Relaxed structures from a DFT study of Ca on Al's site next to Zn on Al's site in Al2O3 (R-3c)

They can include metastable forms, forms that only their symmetry keeps from distorting, and reference structures, such as a clean host or a free molecule. Many lattices were held, and may come from another functional. Learned potentials proposed many of the starting structures, and made any amorphous part.

A supercell with the defect (74 Al, 1 Ca, 114 O and 1 Zn atoms, charge -1, net moment 1 μB), relaxed in HSE06:
190
Lattice="4.7596 10.9917 -4.3321 7.1393 -9.6178 -4.3321 -11.8989 -1.374 -4.3321" pbc="T T T"
Al -0.007 0.001 -11.071
Al -0.011 -2.738 -10.577
Al -2.381 1.364 -10.591
Al 2.372 1.373 -10.588
O -0.919 -4.134 -9.769
O -3.104 -2.855 -9.753
O -0.729 -1.248 -9.758
O -3.316 0 -9.77
O 1.461 0 -9.755
O 6.219 0.003 -9.758
O -0.713 1.287 -9.789
O -3.108 2.863 -9.765
O -0.929 4.128 -9.757
O -3.113 -5.376 -9.747
O 1.652 -2.861 -9.749
O 4.031 -1.262 -9.748
O 4.021 1.26 -9.742
O 1.651 2.853 -9.748
O -3.125 5.374 -9.743
Al -4.753 -5.486 -8.893
Al -0.011 -5.484 -8.901
Al 2.378 -1.371 -8.899
Al 7.136 -1.371 -8.901
Al -4.76 2.746 -8.932
Al 4.742 2.749 -8.893
Al -0.002 2.754 -8.918
Al -2.411 6.865 -8.901
Al -2.384 -1.364 -8.827
Al -4.762 -8.236 -8.421
Al -2.374 -4.103 -8.421
Al 2.38 -4.122 -8.422
Al -4.768 0.003 -8.441
Al -0.002 0.012 -8.436
Al 4.759 0.004 -8.421
Al 9.525 -0.002 -8.421
Al -2.388 4.137 -8.439
Al 2.371 4.107 -8.421
Al -4.771 8.249 -8.416
O -3.92 -1.391 -7.658
O -1.655 -0.007 -7.685
O -3.844 -9.619 -7.592
O -6.415 -8.357 -7.596
O -1.674 -8.352 -7.576
O -4.034 -6.761 -7.574
O 0.693 -6.742 -7.569
O -6.221 -5.5 -7.586
O -1.473 -5.491 -7.575
O 3.304 -5.498 -7.583
O -4.042 -4.248 -7.589
O 0.734 -4.238 -7.585
O 5.495 -4.187 -7.579
O -1.595 -2.664 -7.645
O -6.42 -2.631 -7.579
O 3.123 -2.635 -7.592
O 7.872 -2.626 -7.581
O 0.945 -1.367 -7.595
O 5.687 -1.363 -7.586
O 10.44 -1.375 -7.581
O -6.421 -0.096 -7.584
O 3.121 -0.113 -7.581
O 7.869 -0.108 -7.596
O -4.055 1.523 -7.634
O 0.754 1.496 -7.611
O 5.483 1.489 -7.585
O 10.246 1.489 -7.595
O 3.302 2.746 -7.578
O 8.061 2.745 -7.589
O -6.248 2.752 -7.589
O -1.446 2.788 -7.613
O -4.05 4.028 -7.602
O 0.73 4.008 -7.575
O 5.478 4.017 -7.569
O -6.416 5.609 -7.584
O -1.665 5.606 -7.57
O 3.102 5.593 -7.575
O -3.843 6.874 -7.574
O -6.414 8.13 -7.576
O -1.659 8.132 -7.575
O -4.043 9.729 -7.574
O 0.905 6.844 -7.53
Al -4.759 -2.753 -6.754
Al -2.351 1.433 -6.794
Al -7.137 -6.874 -6.747
Al -2.395 -6.864 -6.73
Al 2.342 -6.841 -6.715
Al 0.005 -2.738 -6.749
Al 4.766 -2.729 -6.735
Al 9.519 -2.738 -6.729
Al -7.17 1.376 -6.735
Al 2.387 1.366 -6.74
Al 7.138 1.373 -6.743
Al -4.771 5.5 -6.736
Al -0.014 5.481 -6.724
Al 4.754 5.499 -6.736
Al -2.398 9.61 -6.734
Al -0.019 -5.484 -6.255
Al -7.129 -1.362 -6.259
Al -4.83 2.747 -6.31
Al 0.017 2.736 -6.265
Al -9.531 2.766 -6.255
Al 4.757 2.754 -6.257
Al -2.38 6.867 -6.254
Al 2.365 6.858 -6.257
Al 7.134 6.869 -6.256
Al 2.359 -9.592 -6.23
Al -4.773 -5.482 -6.249
Al 4.78 -5.484 -6.235
Al 2.381 -1.39 -6.25
Al 7.149 -1.363 -6.249
Ca -2.406 -1.276 -5.942
O -3.141 2.744 -5.554
O -0.873 1.341 -5.509
O 4.035 -9.73 -5.433
O 1.622 -8.127 -5.367
O 6.405 -8.141 -5.445
O -0.931 -6.869 -5.409
O 3.836 -6.869 -5.418
O -3.122 -5.645 -5.402
O 1.644 -5.615 -5.409
O 6.426 -5.598 -5.389
O -5.58 -4.037 -5.426
O -0.732 -4.01 -5.412
O 4.055 -4.015 -5.408
O -3.458 -2.984 -5.371
O 1.548 -2.813 -5.429
O -8.065 -2.734 -5.405
O 6.223 -2.736 -5.411
O -10.247 -1.486 -5.399
O -5.476 -1.453 -5.415
O -0.424 -1.511 -5.371
O 4.038 -1.487 -5.414
O -7.891 0.116 -5.416
O 1.705 0.127 -5.412
O 6.386 0.122 -5.447
O -3.338 0.557 -5.422
O -10.444 1.376 -5.417
O -5.765 1.419 -5.411
O 3.85 1.386 -5.412
O 1.662 2.642 -5.416
O 6.401 2.644 -5.432
O -7.904 2.652 -5.406
O -5.503 4.235 -5.424
O -0.727 4.231 -5.414
O 4.024 4.238 -5.413
O -3.302 5.488 -5.411
O 1.454 5.491 -5.398
O 6.209 5.496 -5.418
O -0.735 6.758 -5.405
O 4.024 6.758 -5.419
O 6.422 8.346 -5.393
O 1.646 8.355 -5.423
O 3.839 9.597 -5.394
Al 4.762 -8.244 -4.578
Al -2.385 -4.168 -4.559
Al 2.411 -4.144 -4.57
Al -9.534 -0.003 -4.57
Al 0.051 0.031 -4.579
Al 4.762 0.003 -4.574
Al 2.378 4.123 -4.567
Al 4.763 8.237 -4.562
Al -4.866 0.078 -4.512
Al -2.353 4.15 -4.526
Al 2.368 -6.882 -4.083
Al -4.778 -2.788 -4.096
Al 0.063 -2.737 -4.087
Al 4.767 -2.746 -4.087
Al -7.188 1.401 -4.085
Al 2.397 1.377 -4.096
Al 0.009 5.507 -4.081
Al 4.748 5.501 -4.094
Zn -2.371 1.383 -3.827
O 3.109 -5.395 -3.252
O -1.652 -2.875 -3.273
O -4.006 -1.244 -3.312
O -1.37 -0.152 -3.257
O 0.736 1.267 -3.258
O 3.103 5.391 -3.251
O 0.934 -4.13 -3.24
O 3.132 -2.873 -3.23
O 0.806 -1.281 -3.199
O -6.283 -0.005 -3.246
O 3.315 0.007 -3.243
O -4.207 1.272 -3.165
O 3.098 2.866 -3.248
O -1.591 3.001 -3.213
O 0.931 4.134 -3.24
Al -2.377 -1.405 -2.399
Al 2.417 -1.378 -2.39
Al 0.023 2.755 -2.396
Al 0.016 -0.043 -1.934
